According to r²SCAN+rVV10, a (100)-oriented surface of Co1 Pt2 [No. 139] (film thickness 5.4 Å) has an electron work function of 5.24 eV. At the r²SCAN+D3(BJ) level, an atomically thin sheet of Hf1 S1 Te1 [No. 156] (3-layer slab) (remark: doubtful: the gap is so narrow that the bands may be crossed or inverted) shows a computed VBM–CBM gap of 0.12 eV. At the PBEsol level, a (100)-oriented surface of Mg1 Nd2 Ni2 [No. 127] (film thickness 3.7 Å) shows a mean density of states in a window of roughly ±0.2 eV centred on E$_{F}$ of 2.400 states/eV per atom and a spin polarization near the Fermi level of 72.27 %. At the r2SCAN level, Te incorporated on the Se sublattice in NaCl-type CdSe (site fraction 1/27) shows a lattice parameter a of 5.702 Å, an average distance from the impurity site to the 6 nearest atoms of 2.949 Å and an atomic volume change ΔΩ/Ω$_{0}$ of 0.865 %. According to DD-RSH-CAM, Fe incorporated on the Mn sublattice in Bi2 Mn1 S4 [No. 141] (site fraction 1/4) (remark: doubtful) has a computed widest DOS gap near the Fermi level E$_{F}$ of 1.362 eV. At the PET-OMat-S (machine-learned potential) level, a neutral vacant Ir site (site 2 of 2) in Al2 Co1 Cu1 Ir2 Ti2 [No. 115] (32-atom cell, chemical potentials of the pure elements) shows a defect formation enthalpy ΔH$_{f}$ of 2.74 eV. At the LDA level, the (110) surface of Sr2RuH6 [Fm-3m] (10.6 Å film) shows a computed VBM–CBM gap of 1.85 eV. At the rVV10 level, Se12 Ta7 [No. 12] (remark: without LO-TO splitting) shows a top zone-centre optical mode of 260 cm^-1. At the PET-OMat-S+D3(BJ) (machine-learned potential) level, Ga incorporated on the Cd sublattice (next to 4 Te) in ordered CdS$_{0.25}$Te$_{0.75}$ [No. 25] (site fraction 1/16) shows a substitution energy of 0.34 eV. According to optPBE-vdW, a neutral vacant Ca site (next to 11 Au and 5 Sn) in Au8 Ca3 Sn3 [No. 2] (28-atom cell, chemical potentials of the pure elements) (remark: doubtful: it includes the strain energy of another functional's geometry) has a defect formation enthalpy ΔH$_{f}$ of 2.85 eV. According to LDA, Zr4TeSSe6 [Pm] (remark: doubtful: it includes the strain energy of another functional's geometry) has an E$_{mix}$ (ref. Zr$_{2}$SSe$_{3}$ and Zr$_{2}$TeSe$_{3}$, both Pmn21) of 0.160 meV atom⁻¹. According to PBEsol, In incorporated on the Cd sublattice (site 1 of 6) in Cd6 S2 Se5 Zn1 [No. 160] (site fraction 1/24) has a substitution energy of 0.65 eV.